Formula, Space group, Case, Method, Remark, Result
Al3Sc, -, "A step (close-packed, with a square microfacet) on the (111) surface, L12 structure, unreconstructed, one layer high, from the vicinal (223) surface with terraces 11.6 Å wide, lowest-energy edge termination in PBEsol at midway chemical potentials, whose least coordinated atom is Sc with 7 neighbours, with 0.33 more Sc atoms per period than the crystal and its terraces would have", RPBE on rescaled PBEsol geometries, the same calculation in r2SCAN+rVV10 missed its lab check, "step formation energy per period (chemical potentials midway between the pure elements' limits) 405 meV; step formation energy per length (chemical potentials midway between the pure elements' limits) 69.2 meV/Å; step formation energy per period (Al-rich, at pure Al's chemical potential) 694 meV; step formation energy per period (Sc-rich, at pure Sc's chemical potential) 115 meV"
cubic Mo, "Im-3m, #229", "ledge along [010] on the (100)-oriented surface, non-reconstructed (901) vicinal slab, 1 ML step height, 14.1 Å terrace width", GGA-PBEsol, the same calculation in r2SCAN+rVV10 missed its lab check; not converged with the slab's thickness or the k-mesh, step formation energy per period 20 meV; step formation energy per length 6.4 meV/Å
CoSi2, -, "A step (close-packed, with a square microfacet) on the (111) surface, fluorite structure, unreconstructed, terrace ending in a whole Si-Co-Si layer, one layer high, from the vicinal (335) surface with terraces 11.9 Å wide, lowest-energy edge termination in PBEsol at midway chemical potentials, whose least coordinated atom is Si with 5 neighbours, with 1 more Si atom per period than the crystal and its terraces would have", r²SCAN+rVV10 on rescaled PBEsol geometries, this method missed its lab check, "step formation energy per period (chemical potentials midway between the pure elements' limits) 841 meV; step formation energy per length (chemical potentials midway between the pure elements' limits) 224.1 meV/Å; step formation energy per period (Co-rich, at pure Co's chemical potential) 1165 meV; step formation energy per period (Si-rich, at pure Si's chemical potential) 517 meV"
cubic Ag, "Fm-3m, #225", "ledge along [001] on the (110)-oriented surface, non-reconstructed (650) vicinal slab, 1 ML step height, 15.8 Å terrace width", r²SCAN+rVV10 on rescaled PBEsol geometries, this method missed its lab check; not converged with the slab's thickness or the k-mesh, step formation energy per period 126 meV; step formation energy per length 30.8 meV/Å
Cu, Fm-3m, "step along [010] on the (100) surface, unreconstructed, one layer high, from the vicinal (501) surface with terraces 8.9 Å wide", GGA-PBEsol, the same calculation in r2SCAN+rVV10 missed its lab check, step formation energy per period 314 meV; step formation energy per length 87.9 meV/Å
cubic TiN, "Fm-3m, #225", "open step (edge ∥ [11-2]) on the (111) surface (N termination), most stable PBEsol step-edge termination at mid-range chemical potentials (least coordinated atom: N, CN 3), N-deficient by 1 per step repeat unit referenced to crystal plus terraces, without reconstruction, 1 layer high, derived from the (375) vicinal face with 7.4 Å terraces", LDA on rescaled PBEsol geometries, the same calculation in r2SCAN+rVV10 missed its lab check; the unreconstructed terrace may be unstable against steps, "step formation energy per period (chemical potentials midway between the pure elements' limits) -1707 meV; step formation energy per length (chemical potentials midway between the pure elements' limits) -333.4 meV/Å; step formation energy per period (Ti-rich, at pure Ti's chemical potential) -3885 meV; step formation energy per period (N-rich, at pure N's chemical potential) 471 meV"
NiSi2, -, "B step (close-packed, with a triangular microfacet) on the (111) surface, fluorite structure, unreconstructed, terrace ending in a whole Si-Ni-Si layer, one layer high, from the vicinal (553) surface with terraces 14.3 Å wide, lowest-energy edge termination in PBEsol at midway chemical potentials, whose least coordinated atom is Ni with 6 neighbours, stoichiometric", GGA-PBEsol, the same calculation in r2SCAN+rVV10 missed its lab check; not converged with the slab's thickness or the k-mesh, step formation energy per period 376 meV; step formation energy per length 98.7 meV/Å
NiAl, Pm-3m, "step along [011] on the Al-ended (100) surface, unreconstructed, one layer high, from the vicinal (6 -1 1) surface with terraces 12.2 Å wide, third lowest-energy edge termination in PBEsol at midway chemical potentials, whose least coordinated atom is Al with 4 neighbours, with 1 more Al atom per period than the crystal and its terraces would have", LDA on rescaled PBEsol geometries, the same calculation in r2SCAN+rVV10 missed its lab check, "step formation energy per period (chemical potentials midway between the pure elements' limits) 1277 meV; step formation energy per length (chemical potentials midway between the pure elements' limits) 318.3 meV/Å; step formation energy per period (Ni-rich, at pure Ni's chemical potential) 1987 meV; step formation energy per period (Al-rich, at pure Al's chemical potential) 568 meV"
cubic RuAl, "Pm-3m, #221", "step running parallel to [010] on Al-terminated (100) terraces, (301) vicinal model, 8.9 Å terrace width, non-reconstructed one-layer step, energetically preferred edge termination in PBEsol halfway between the chemical potential limits, 6-coordinate Al as its lowest-coordinated atom, aluminum surplus of 0.5 atoms per edge repeat referenced to crystal and terraces", r²SCAN+rVV10 on rescaled PBEsol geometries, this method missed its lab check, "step formation energy per period (chemical potentials midway between the pure elements' limits) 1048 meV; step formation energy per length (chemical potentials midway between the pure elements' limits) 351.5 meV/Å; step formation energy per period (Ru-rich, at pure Ru's chemical potential) 1398 meV; step formation energy per period (Al-rich, at pure Al's chemical potential) 697 meV"
WSi2, -, "ledge along [1-10] on the (110)-oriented surface, C11b structure, unreconstructed, one layer high, from the vicinal (1 1 -1) surface with terraces 7.8 Å wide, third lowest-energy edge termination in PBEsol at midway chemical potentials, whose least coordinated atom is W with 5 neighbours, with 1 fewer Si atom per period than the crystal and its terraces would have", GGA-PBEsol, the same calculation in r2SCAN+rVV10 missed its lab check; the unreconstructed terrace may be unstable against steps, "step formation energy per period (chemical potentials midway between the pure elements' limits) 1853 meV; step formation energy per length (chemical potentials midway between the pure elements' limits) 408.9 meV/Å; step formation energy per period (W-rich, at pure W's chemical potential) 1518 meV; step formation energy per period (Si-rich, at pure Si's chemical potential) 2188 meV"
MoSi2, -, "ledge along [1-11] on the (110)-oriented surface, C11b structure, unreconstructed, one layer high, from the vicinal (3 2 -1) surface with terraces 9.8 Å wide, third lowest-energy edge termination in PBEsol at midway chemical potentials, whose least coordinated atom is Mo with 5 neighbours, with 1 fewer Si atom per period than the crystal and its terraces would have", RPBE on rescaled PBEsol geometries, the same calculation in r2SCAN+rVV10 missed its lab check, "step formation energy per period (chemical potentials midway between the pure elements' limits) 1332 meV; step formation energy per length (chemical potentials midway between the pure elements' limits) 292.0 meV/Å; step formation energy per period (Mo-rich, at pure Mo's chemical potential) 982 meV; step formation energy per period (Si-rich, at pure Si's chemical potential) 1681 meV"
cubic Al, "Fm-3m, #225", "{100}-microfaceted close-packed step (A step) on the (111) surface, non-reconstructed (112) vicinal slab, 1 ML step height, 6.6 Å terrace width", r²SCAN+rVV10 on rescaled PBEsol geometries, this method missed its lab check; not converged with the slab's thickness or the k-mesh, step formation energy per period 285 meV; step formation energy per length 101.3 meV/Å
hexagonal Ru, "P6_3/mmc, #194", "ledge along [0001] on the (10-10)-oriented surface, monolayer-high step on the unreconstructed (4-1-30) vicinal surface, 9.4 Å wide terraces with closely spaced top two planes, PBEsol minimum-energy edge termination with 7-fold coordinated Ru as its least coordinated atom", GGA-PBEsol, the same calculation in r2SCAN+rVV10 missed its lab check, step formation energy per period 1089 meV; step formation energy per length 257.1 meV/Å
cubic Rh, "Fm-3m, #225", "ledge along [010] on the (100)-oriented surface, non-reconstructed (401) vicinal slab, 1 ML step height, 7.5 Å terrace width", RPBE on rescaled PBEsol geometries, the same calculation in r2SCAN+rVV10 missed its lab check, step formation energy per period 347 meV; step formation energy per length 90.1 meV/Å
Ir, Fm-3m, "A step (close-packed, with a square microfacet) on the (111) surface, unreconstructed, one layer high, from the vicinal (557) surface with terraces 13.3 Å wide", RPBE on rescaled PBEsol geometries, the same calculation in r2SCAN+rVV10 missed its lab check, step formation energy per period 596 meV; step formation energy per length 216.8 meV/Å